Calculated properties

We ran PET-OMat-S (machine-learned potential) on In₂AlNAs₂ in Imm2 and found that its lowest zone-centre optic mode frequency (negative when imaginary) is 30.93 cm^-1.

When TaNbAs2 in Imm2 (+2.4% biaxial strain in the (001) plane, other dimensions held) is calculated with r²SCAN, the lowest zone-centre optic mode frequency (negative when imaginary) is 124.1 cm^-1.

We ran r²SCAN on La₃PbB in Pm3̄m and found that its lowest zone-centre optic mode frequency (negative when imaginary) is -44.25 cm^-1.

When wurtzite InAs in P6₃mc is calculated with LDA, the lowest zone-centre optic mode frequency (negative when imaginary) is 39.70 cm^-1.

We ran PET-MAD-S 1.6 (machine-learned potential) on CsSnI₂Br in Pmmm and found that its lowest zone-centre optic mode frequency (negative when imaginary) is 20.38 cm^-1.

When C₂₈H₁₂F₄N₄O₂S₂ in P1̄ (at 2 GPa) is calculated with PET-MAD-S 1.6+D3(BJ) (machine-learned potential), the lowest zone-centre optic mode frequency (negative when imaginary) is 59.07 cm^-1.

We ran PET-OMat-S (machine-learned potential) on MnWCr₄ in Pmma and found that its lowest zone-centre optic mode frequency (negative when imaginary) is 108.9 cm^-1.

When Cu3PSe4 in I-42m is calculated with PET-OMAD-S (machine-learned potential), the lowest zone-centre optic mode frequency (negative when imaginary) is 57.13 cm^-1.

When AuPF₆ in F4̄3m is calculated with SevenNet-0 (machine-learned potential), the lowest zone-centre optic mode frequency (negative when imaginary) is -82.77 cm^-1.

When Pt₅CuP in P4/mmm is calculated with GGA-PBEsol, the lowest zone-centre optic mode frequency (negative when imaginary) is 58.31 cm^-1.

We ran PET-OMat-S (machine-learned potential) on Mg₃ScTe₄ in Cmmm and found that its lowest zone-centre optic mode frequency (negative when imaginary) is 43.69 cm^-1.

We ran MACE-MPA-0 (machine-learned potential) on Fe4MnGa5 in P4/mmm and found that its lowest zone-centre optic mode frequency (negative when imaginary) is 70.61 cm^-1.